Pr3Ni4Ge4 in Immm; r²SCAN; imaginary part of the interband dielectric function at 3 eV 9.6; imaginary part of the interband dielectric function at 5 eV 9.1
BaCd2F7 in No. 139; r²SCAN; imaginary part of the interband dielectric function at 0.5 eV 13; imaginary part of the interband dielectric function at 0.75 eV 3.4; imaginary part of the interband dielectric function at 1 eV 1.9; imaginary part of the interband dielectric function at 1.25 eV 1.2; imaginary part of the interband dielectric function at 1.5 eV 0.76; imaginary part of the interband dielectric function at 2 eV 0.29
Zn3Cr4PaO12 in No. 204; r2SCAN+U; imaginary part of the interband dielectric function at 0.5 eV 2.3; imaginary part of the interband dielectric function at 0.75 eV 1.1; imaginary part of the interband dielectric function at 1 eV 0.10; imaginary part of the interband dielectric function at 1.25 eV 0.22; imaginary part of the interband dielectric function at 1.5 eV 0.52; imaginary part of the interband dielectric function at 2 eV 2.5
Sc6MgPd5 in No. 71; r²SCAN; imaginary part of the interband dielectric function at 3 eV 6.6; imaginary part of the interband dielectric function at 5 eV 12